Computed values

gas-phase reaction Ir(allyl)(C2H4)2 → Ir(C2H4)2 + allyl
functional: PBE0-D3(BJ)
remark: not checked against measurements
bond dissociation enthalpy at 298 K: 262.2 kJ/mol
reaction entropy at 298 K and 1 bar: 191 J/(mol K)